Computed values

r²SCAN+rVV10 predicts that a neutral aluminum antisite on the zirconium site (AlZr) (site 1 of 2) in Zr3Al2Zn3N8 (Cm, no. 8) (32-atom cell, from the pure elements) has an E_form of 1.97 eV.
HSE06 hybrid DFT predicts that a neutral Sn vacancy in Pd4Cu3Sn2 (C2/m) (36-atom cell, from the pure elements) (remark: doubtful: it includes the strain energy of another functional's geometry) has an E_form of 2.45 eV.